Calculated properties

BiLiCs$_2$F$_6$ (Fm-3m, cubic) | r2SCAN meta-GGA | average Bader volume of Cs 31.2 Å3 | average Bader volume of Li 3.5 Å3 | average Bader volume of Bi 16.7 Å3 | average Bader volume of F 15.6 Å3
Au$_2$RhHf (P4/nmm, tetragonal) | r2SCAN meta-GGA | average Bader volume of Hf 12.6 Å3 | average Bader volume of Rh 16.9 Å3 | average Bader volume of Au 19.4 Å3
InPt$_4$Ce (F-43m, cubic) | r2SCAN meta-GGA | average Bader volume of Ce 18.0 Å3 | average Bader volume of Pt 18.7 Å3 | average Bader volume of In 17.8 Å3
RhBa$_3$LiO$_6$ (C2/c, monoclinic) | r2SCAN meta-GGA | average Bader volume of Li 3.6 Å3 | average Bader volume of Ba 22.9 Å3 | average Bader volume of Rh 10.1 Å3 | average Bader volume of O 14.5 Å3
Ni$_4$CaP$_2$ (R-3m, rhombohedral) | r2SCAN meta-GGA | average Bader volume of Ca 13.2 Å3 | average Bader volume of Ni 11.7 Å3 | average Bader volume of P 17.6 Å3
ScZn2 (P63/mmc) | r2SCAN meta-GGA | average Bader volume of Sc 12.4 Å3 | average Bader volume of Zn 18.6 Å3
In$_4$RuLa (Cmcm, orthorhombic) | r2SCAN meta-GGA | average Bader volume of La 24.1 Å3 | average Bader volume of Ru 22.0 Å3 | average Bader volume of In 24.3 Å3
Na3Bi2ScTe6 (C2/m) | r2SCAN+rVV10 | average Bader volume of Na 10.3 Å3 | average Bader volume of Bi 25.9 Å3 | average Bader volume of Sc 12.2 Å3 | average Bader volume of Te 46.3 Å3
Hg2Ga2I7 (P1) | r2SCAN+rVV10 | average Bader volume of Hg 33.1 Å3 | average Bader volume of Ga 15.2 Å3 | average Bader volume of I 46.8 Å3
layered perovskite Ti$_3$La$_2$Na$_2$O$_{10}$ | r2SCAN meta-GGA | average Bader volume of Na 9.2 Å3 | average Bader volume of La 17.3 Å3 | average Bader volume of Ti 6.8 Å3 | average Bader volume of O 13.8 Å3
Sc$_4$CBr$_4$Cl (C2/m, monoclinic) | r2SCAN+rVV10 | average Bader volume of Sc 11.2 Å3 | average Bader volume of C 19.4 Å3 | average Bader volume of Br 30.8 Å3 | average Bader volume of Cl 27.5 Å3
In$_5$Zn$_3$Sr$_2$ (P-4m2, tetragonal) | r2SCAN meta-GGA | average Bader volume of Sr 21.0 Å3 | average Bader volume of Zn 21.7 Å3 | average Bader volume of In 28.7 Å3
Cu4SeS3 (Pmn21) | r2SCAN meta-GGA | average Bader volume of Cu 13.0 Å3 | average Bader volume of Se 25.2 Å3 | average Bader volume of S 22.1 Å3
NiEuF$_5$ (C2/c, monoclinic) | r2SCAN+U | average Bader volume of Eu 15.1 Å3 | average Bader volume of Ni 8.8 Å3 | average Bader volume of F 15.7 Å3
AlPd$_8$Se$_2$ (C2/m, monoclinic) | r2SCAN meta-GGA | average Bader volume of Pd 16.7 Å3 | average Bader volume of Al 6.0 Å3 | average Bader volume of Se 16.0 Å3
AlRh$_4$Fe$_3$ (Pmmm, orthorhombic) | r2SCAN meta-GGA | average Bader volume of Fe 10.2 Å3 | average Bader volume of Rh 17.7 Å3 | average Bader volume of Al 5.3 Å3